DFT results

bare non-crystalline InGaZnO4, surface Zn atom (bonded to 3 O, and to Cl of the adsorbate; 1.2 Å below the adsorbate-free surface's top heavy atom) beside intact adsorbed SiCl4, surface coverage 0.86 nm⁻²; r²SCAN on r²SCAN+rVV10 geometries (remark: one small patch, and a learned potential made the glass; at best metastable, as a reacted form is lower); Zn Bader charge (ground state): 1.28 e; Bader charge on core-ionised Zn, counting the hole's positive charge: 1.85 e